Calculated properties

Crystal & Space group & Case & experiment & Theory & Remark & m$_{e}$* [m_e] \\
\hline
triclinic tetrathiafulvalene (C$_{6}$H$_{4}$S$_{4}$) & - & - & - & r2SCAN+rVV10 & doubtful & 2.70 \\
HP1-silicon disulfide & - & - & - & BLYP+D3 & doubtful & 0.62 \\
HfTeSe$_{4}$ & C2/m, No. 12 & - & - & rev-vdW-DF2 & - & 0.12 \\
Y2GaAlN4 & C2/m & -0.5% uniaxial strain along [010] & - & r²SCAN & doubtful & 0.38 \\
Mg$_{3}$TeSe$_{2}$ & Immm, No. 71 & - & - & MS0 & doubtful & 0.27 \\
Pb3ZnS2Se2 & P3m1 & - & - & LDA & - & 0.48 \\
wurtzite cadmium telluride & - & +3.6% [11$\bar{2}$0]/[1$\bar{1}$00] shear strain & unstrained CdTe (F-43m): electron mass 0.11 m_e (density-of-states) & mTASK & - & 0.13 \\
Pt$_{2}$TiS$_{3}$Se$_{3}$ & R3, No. 146 & - & - & GGA-PBEsol & - & 1.37 \\
MnGe2SSe2 & Imm2 & - & - & GGA-PBEsol & doubtful: the gap is so narrow that the bands may be inverted & 0.16 \\
TlBiF$_{6}$ & Fm$\bar{3}$m, No. 225 & uniaxially strained by +2.4% along [001], zero transverse strain & - & r²SCAN & - & 0.43 \\
C16H4Cl4N4 & P-1 & +1% biaxial strain in the (010) plane, other dimensions held & - & HSE06+D3(BJ) & - & 4.60 \\
In$_{2}$AgLiSe$_{4}$ & I$\bar{4}$, No. 82 & - & - & AM05 & - & 0.13 \\
Cd$_{5}$S$_{4}$Te & I$\bar{4}$, No. 82 & - & - & r²SCAN & - & 0.13 \\
Al7P6Sb & Cm & - & - & GGA-PBEsol & doubtful & 0.32 \\
Re$_{2}$Nb$_{2}$S$_{7}$Te & Pm, No. 6 & - & - & HISS & - & 0.77 \\
Hg$_{2}$PbS$_{2}$Se & Cmc2$_{1}$, No. 36 & - & - & SOGGA11 & - & 1.87 \\